First-principles data

ZnAu$_2$SiTe$_4$ [I$\bar{4}$, No. 82] by HSE06 → calculated electronic band gap 0.6 eV
vanadium dioxide [P2$_1$/c, No. 14] by r²SCAN → enthalpy of formation -2.6 eV atom⁻¹; vs experiment: formation enthalpy -342 kcal/mol for V2O4, or -2.47 eV/atom (298 K)